amorphous In-Ga-Zn oxide (In:Ga:Zn = 1:2:1), O atom (bonded to 1 In, 1 Ga and 2 Zn; 3.69 Å from the defect) at interstitial H (charge -1; as H on metal; nearest metals In at 1.8 Å, Ga at 2.2 Å, Ga at 2.7 Å, Zn at 3.1 Å and In at 3.1 Å) / DFT-r2SCAN (remark: such values missed their lab check; a learned potential made the glass; usually not the lowest form at this charge) / ¹⁷O C_Q: -1.82 MHz / quadrupolar asymmetry parameter ηQ: 0.26
an isolated pair of neutral P and S atoms, lowest electronic state found, relative to the separate atoms / scalar-relativistic r2SCAN (remark: not checked against measurements) / interaction energy at a separation of 0.4 Å: 1159.7 eV / interaction energy at a separation of 0.45 Å: 841.4 eV / interaction energy at a separation of 0.5 Å: 621.6 eV / interaction energy at a separation of 0.6 Å: 361.0 eV / interaction energy at a separation of 0.7 Å: 225.8 eV / interaction energy at a separation of 0.8 Å: 149.2 eV